{"compound": "hydroxyl-terminated monoclinic HfO2 (-111) (terminal OH: 2.3 nm⁻², bridging OH: 2.3 nm⁻², H2O: 2.3 nm⁻²)", "system": "surface Hf atom (bonded to 6 O, and to Cl of the adsorbate; 2.0 Å below the adsorbate-free surface's top heavy atom) beside intact adsorbed HfCl4, adsorbed at a surface density of 0.76 × 10¹⁴ per cm²", "method": "HSE06 ΔSCF on r2SCAN+rVV10 geometries", "remark": "its lab check passed, but had no case like this; a bond of the surface opens; less sure for a transition metal in a compound", "ΔBE(Hf 4f7/2) vs. the substrate peak [eV]": 0.38}